First-principles data

Q: What does r²SCAN+rVV10 give for an inhibitor layer of 1-hexyne (bound by BuCCH → C6H9* + ½ H2) on W(110) (clean surface) (1.48 nm² surface unit cell, packing density 0.7 molecules/nm²)?
A: The average C-W distance in the surface bonds is 2.20 Å, the average total Bader charge of the largest chemisorbed fragment of a molecule is -1.51 e and the dipole moment change per cell with respect to the uninhibited surface (positive end outward = positive) is 0.43 e Å.